Benchmark for Chevrel-phase Mo3Te4

Band gap: expt.: 0 eV (hR15, a metal, no gap) | calculated: DFT (r2SCAN) 0.00 eV; DFT (LDA) 0.00 eV; r2SCAN+rVV10 0.00 eV; hybrid DFT (HSE06) 0.00 eV; r2SCAN+D4 0.00 eV; HISS 0.00 eV; DFT (PBEsol) 0.00 eV; TM 0.00 eV; WC 0.00 eV; BEEF-vdW 0.00 eV; MS1 0.00 eV; r2SCAN+D3(BJ)-ATM 0.00 eV; rev-vdW-DF2 0.00 eV